{"compound": "CoHfMoTi", "space_group": "No. 216", "method": "HSE06", "density of states within about 0.4 eV of the Fermi energy [states/eV per atom]": 0.474}
{"compound": "HfIr2Sc", "space_group": "No. 123", "method": "r2SCAN+SOC", "remark": "doubtful", "density of states within about 0.4 eV of the Fermi energy [states/eV per atom]": 0.471}